First-principles data

| Compound | Symmetry | Case | Theory | Remark | Result | expt. |
|---|---|---|---|---|---|---|
| AgI | F-43m | (110) surface | r²SCAN+rVV10 | - | E<sub>surf</sub> 0.18 J/m² | - |
| As<sub>7</sub>Ge<sub>4</sub>Sb | #26 | - | r²SCAN+rVV10 | - | shear modulus 19 GPa; modulus of elasticity 45 GPa | - |
| Hf<sub>2</sub>In<sub>8</sub>C (hafnium indium carbide) | #166 | - | DFT (r2SCAN) | - | crystal density 8.44 g cm⁻³; atomisation energy per atom 3.86 eV atom⁻¹; N(E<sub>F</sub>) 0.38 per eV per atom | - |
| SiTe<sub>4</sub>Tl<sub>2</sub>(2 1 0) surface | #14 | - | r²SCAN+rVV10 | - | E<sub>surf</sub> 0.24 J/m² | - |
| Hf<sub>2</sub>Co<sub>17</sub> intermetallic | #166 | - | DFT (r2SCAN) | - | maximum on-site magnetic moment 1.91 μB; saturation magnetisation μ_0M_s 1.42 T; magnitude of the spin polarization at the Fermi level 49 %; magnetic energy difference ΔE = E<sub>other</sub> − E<sub>FM</sub> (lowest-energy other order) 98 meV per magnetic atom | - |
| ZrI2 | P63/mmc | - | hybrid DFT (HSE06) | - | theoretical bandgap 0.86 eV | ZrI2 (α (β-MoTe2 type), P21/m): band gap = 0.1 eV (approximate, electrical) |
| BaOs<sub>2</sub>Si<sub>2</sub> (barium osmium silicide) | #62 | (1 0 0) facet | DFT (r2SCAN) | - | E<sub>surf</sub> 0.90 J/m² | - |
| Ge<sub>2</sub>HgO<sub>7</sub>Si<sub>2</sub> | #2 | gap: HSE06, wavelength: 589, thickness: 500 | r²SCAN with independent particles and HSE06's gap, at 589 nm | - | real part of the refractive index at 589 nm (provided the direct gap exceeds the photon energy) 1.80; birefringence Δn at 589 nm for a photon energy below the direct gap 0.336 | - |
| GeSiAs2 | P2/m | - | r²SCAN, without spin-orbit coupling, over all directions | - | average electron effective mass 0.65 m0 | - |
| Ba<sub>3</sub>Bi<sub>2</sub>O (barium bismuth oxide) | #55 | (1 3 0) facet | r²SCAN+rVV10 | may be polar | E<sub>surf</sub> 0.64 J/m² | - |
| B2 TcV | - | wavelength: 633, thickness: 10 | DFT (PBEsol) | - | mean absorption cross section per unit volume of a small sphere in water at wavelengths from 400 to 700 nm 6.9 μm² per μm³; mean absorption cross section per unit volume of a small sphere in water at wavelengths from 700 to 1350 nm 3.6 μm² per μm³; imaginary part of the interband dielectric function averaged over 800–2500 nm 69.9 | - |
| β-B<sub>4</sub>NiO<sub>7</sub>(1 0 0) surface | - | - | r²SCAN+U | - | E<sub>surf</sub> 0.92 J/m² | - |
| Al<sub>5</sub>Nb<sub>3</sub>O<sub>12</sub> (aluminum niobium oxide) | #176 | - | DFT (r2SCAN) | - | theoretical bandgap 1.56 eV | - |
| Cs2SnSb2 | Ibam | - | DFT (r2SCAN) | - | magnetic moment 0.00 μB/atom | - |
| O<sub>6</sub>SbSn<sub>2</sub>(1 1 0) surface | #136 | - | r²SCAN+rVV10 | - | E<sub>vac</sub> − E<sub>F</sub> 5.10 eV | - |
| ZrTaB<sub>4</sub> (zirconium tantalum boride) | #71 | (1 1 2) facet | DFT (r2SCAN) | - | E<sub>vac</sub> − E<sub>F</sub> 4.27 eV | - |